1. Ga2Te5 in Pnnm: r2SCAN+rVV10 formation energy from the elements -0.28 eV per atom
2. tetragonal Sr3Ta2O8(112) slab in No. 88: r2SCAN (remark: perhaps lowered by a distortion) surface energy σ 0.82 J/m^2
3. tetragonal SrThAsP in No. 109, temperature: 300, grain: 50: Boltzmann equation in PET-MAD, on a structure that the potential relaxed and DFT didn't off-diagonal share of the lattice thermal conductivity at room temperature in an MLIP-based BTE calculation 3.02 %, 4-phonon scattering normalised by total scattering for heat-transporting modes at room temperature (phonon Boltzmann equation, MLFF) 9.5 %, thermal-conductivity-weighted median phonon mean free path at room temperature from the BTE with a machine-learning interatomic potential 36.5 nm, lattice thermal conductivity κ_a at room temperature (Boltzmann transport, ML potential) 7.25 W m⁻¹ K⁻¹, lattice thermal conductivity along the b axis at room temperature from the Boltzmann transport equation with a machine-learning potential 7.25 W m⁻¹ K⁻¹, c-axis phonon thermal conductivity κ_ph at room temperature (Boltzmann transport equation, MLFF) 4.12 W m⁻¹ K⁻¹
4. orthorhombic NH4GaSiO4 in No. 33: HSE06 calculated lowest direct bandgap 6.02 eV
5. tetragonal KWN2 in No. 129: r2SCAN, for the best-conducting or the mean polarisation ħω at interband Im ε = 1 (best-conducting or mean polarization) 1.75 eV, lowest plasmon energy (best-conducting or mean polarization) 1.23 eV
6. SrRhO3 in Pnma, (011) surface: r2SCAN vacuum work function 4.35 eV
7. monoclinic Au2SbAsTe2 in No. 9, temperature: 300: r2SCAN+rVV10 phonon thermal conductivity κ_ph in the direction where it is highest, from the Boltzmann equation with r2SCAN at room temperature 3.56 W m⁻¹ K⁻¹, isotopically pure average lattice thermal conductivity at room temperature (r2SCAN, BTE) 2.70 W m⁻¹ K⁻¹, four-phonon contribution to the total scattering rate of heat-carrying phonons at room temperature (BTE, r2SCAN) 8.4 %, κ-weighted median phonon MFP (r2SCAN, BTE, 300 K) 49.3 nm, κ_lat along the a axis at room temperature from the phonon Boltzmann equation in r2SCAN 3.25 W m⁻¹ K⁻¹, r2SCAN lattice thermal conductivity κ_L in the b direction at room temperature from the phonon Boltzmann equation 1.48 W m⁻¹ K⁻¹
8. Cs4Dy3BiSe2S6 in R-3m, (01-18) surface: r2SCAN surface energy σ 0.66 J/m^2
9. triclinic ordered HgAs0.75P1.25 in No. 1: r2SCAN+rVV10 E_compound − E_competing phases 9 meV/atom, cohesive energy 2.48 eV per atom
10. tetragonal RbTlIn2Se4 in No. 97, temperature: 600, bands: hse06, carriers: electrons, doping: 19: r2SCAN's bands fitted to HSE06's (with spin-orbit coupling) SOC-included HSE06 gap of the input bands 2.68 eV
11. orthorhombic MgSc2Zr2N5 in No. 71: r2SCAN volumetric mass density 5.30 g/cc, E_compound − E_competing phases 1 meV/atom, cohesive energy 6.44 eV per atom, Fermi-level density of states 0.13 per eV per atom
12. MnCo2Ga4 in P4/mmm, (111) surface: r2SCAN surface energy σ 1.50 J/m^2
13. zircon-type yttrium arsenate in No. 141: DD-r2SCANH with spin-orbit coupling calculated energy gap 7.78 eV
14. tetragonal Hf2RhIrBi2 in No. 115: Meep, on r2SCAN with the gap of HSE06 wire grid polarizer contrast ratio at 365 nm 54.0 dB, optical transmission through the wire-grid polarizer (WGP) at 365 nm 55 %
15. ScTi13N16 in P4/mmm: r2SCAN width of the transparency window above the lowest plasmon 0.00 eV, spectral width of the hyperbolic region 0.00 eV, CIELAB chroma C*_ab 7, CIE L* 65, a* (+ red, − green) -6, b* color value (+ yellow, − blue) -2
16. orthorhombic Sc3Pd7Au2 in No. 65: r2SCAN+rVV10 volumetric mass density 11.14 g/cc, E_compound − E_competing phases -8 meV/atom, cohesive energy 5.18 eV per atom, Fermi-level density of states 0.15 per eV per atom
17. monoclinic Cu2CdSiSe2S2 in No. 5: r2SCAN phonon thermal conductivity κ_ph in the direction where it is highest, from the Boltzmann equation with r2SCAN at room temperature 3.51 W m⁻¹ K⁻¹
18. orthorhombic As2Te5 in No. 43: HSE06 calculated energy gap 1.42 eV
19. TiNb2As2Te2 in P-3m1: r2SCAN+rVV10 volume per atom 21.7 Å3/atom
20. cubic Th3Ni3Sb4 in No. 220: r2SCAN static ε_r 32.5
21. trigonal Cu6Sc3In2AlO12 in No. 162, temperature: 300, grain: 50: Boltzmann equation in PET-MAD, on a structure that the potential relaxed and DFT didn't mean LTC in 50 nm grains at room temperature from Boltzmann transport calculations using a machine-learned force field 6.16 W m⁻¹ K⁻¹
22. triclinic Sc4Ti3O12 in No. 2: r2SCAN shear elastic modulus 84 GPa, Young's modulus E 220 GPa
23. tetragonal Hg2SiTe4 in No. 82: HSE06 calculated energy gap 1.26 eV
24. triclinic Sr4NiIn in No. 2, wavelength: 633, thickness: 10: r2SCAN volume-normalized absorption cross-section of a small spherical particle in water, averaged over λ = 400–700 nm 30.3 μm² per μm³, volume-normalized absorption cross-section of a small spherical particle in water, averaged over λ = 700–1350 nm 7.3 μm² per μm³, mean interband contribution to Im ε between 800 and 2500 nm 30.0
25. rhombohedral Ca3LaRh4 in No. 166: MS2 magnetization M 0.00 μ_B/atom
26. MgHfVO3F3 in Pmn21: a learned potential, on a structure that the potential relaxed and DFT didn't volume after relaxation with a machine-learning interatomic potential instead of DFT 11.44 Å3/atom, MLFF formation energy E_form of the MLFF-optimised structure without DFT re-optimisation -3.497 eV per atom, MLP-predicted formation energy with respect to competing phases for a structure relaxed by the MLP only, without DFT 51 meV/atom
27. monoclinic YCo3O6 in No. 15: r2SCAN magnetization M 0.00 μ_B/atom
28. hexagonal Tc4Os4CN in No. 187: r2SCAN shear elastic modulus 238 GPa, Young's modulus E 595 GPa
29. cubic ZrCoBi in No. 216: r2SCAN volumetric mass density 10.09 g/cc, E_compound − E_competing phases -94 meV/atom, cohesive energy 4.65 eV per atom
30. BaWNF5 in P21: HSE06 optical dielectric constant 2.47, frequency of the lowest Γ-point optical mode 37 cm^-1, highest Γ-point phonon frequency including LO–TO splitting 1114 cm^-1
31. MnSc2S4 in Fd-3m: r2SCAN bulk modulus 76 GPa
32. cubic LiCdSb in No. 216: HSE06 calculated lowest direct bandgap 1.05 eV